Computed values

Hf2Ru5B2Sb (P4/mbm) by r²SCAN → ρλ product along the least favorable axis 62.5 ×10⁻¹⁶ Ω m²
Ca3Ni4In7 (C2/m) by r²SCAN → ρλ product along the least favorable axis 28.3 ×10⁻¹⁶ Ω m²
Cr2AlB2 (P4/mbm) by r²SCAN → ρλ product along the least favorable axis 32.2 ×10⁻¹⁶ Ω m²
YNi2GeSi (I4mm) by r²SCAN → ρλ product along the least favorable axis 12.1 ×10⁻¹⁶ Ω m²
SrIrPdSi2 (I-4m2) by r²SCAN → ρλ product along the least favorable axis 18.5 ×10⁻¹⁶ Ω m²
Fe2Co4Ge2C (I4/mmm) by r²SCAN → ρλ product along the least favorable axis 66.4 ×10⁻¹⁶ Ω m²
HfZrIr (Pnma) by r²SCAN → ρλ product along the least favorable axis 23.5 ×10⁻¹⁶ Ω m²
Zr5Ge2As (I4/mcm) by r²SCAN → ρλ product along the least favorable axis 42.2 ×10⁻¹⁶ Ω m²
Mg2NiRuGe2 (Ibam) by r²SCAN → ρλ product along the least favorable axis 28.6 ×10⁻¹⁶ Ω m²
PtSe2 (platinum(IV) selenide) (Cmcm) by r²SCAN → ρλ product along the least favorable axis 168 ×10⁻¹⁶ Ω m²
BaCaAu4Sn2 (R-3m) by r²SCAN → ρλ product along the least favorable axis 34.1 ×10⁻¹⁶ Ω m²
Tl3Ce2CrSe6 (C2/m) by r²SCAN+rVV10 → ρλ product along the least favorable axis 634 ×10⁻¹⁶ Ω m², current spin polarization 100 %